DFT results

r2SCAN+rVV10 run on In2RbCsSb2Te2 (P-1, #2) finished: enthalpy of formation = -0.67 eV per atom
r²SCAN run on VMo (Pm-3m), (110) surface finished: E_surf = 2.90 J/m2
HSE06 run on Ca10AgO26P6 (P-3, #147) finished: calculated Eg^dir = 1.54 eV
r²SCAN run on titanium mercury hydride (Ti2HgH) (P4/nmm, #129) finished: enthalpy of formation = -0.21 eV per atom
HSE06 run on Si3O4 (C2) finished: calculated bandgap = 4.41 eV
r2SCAN+rVV10 run on lanthanum lutetium selenide (LaLuSe3) (Cmcm, #63), (011) surface finished: E_surf = 0.72 J/m2
PBEsol run on Be7Cu16PbGe8Te32 (P-4, #81) finished: enthalpy of formation = -0.10 eV per atom
r²SCAN run on TiGa2Li2GeO8 (P2221, #17), (110) surface finished: E_surf = 1.14 J/m2